zinc-blende GaP (F-43m), Sb on Ga's site, charge -1, spin 1/2, about C3v symmetry, nucleus: P with 4 Ga at 2.36 to 2.37 Å, 3.85 Å from the atom with the most spin, mean of 3 alike by DD-PBE0 on HSE06 geometries (remark: the isotropic part lacks core polarization) => isotropic ³¹P hyperfine coupling constant 55.9 MHz, anisotropic part of the ³¹P hyperfine tensor, (A∥ − a_iso)/2 1.86 MHz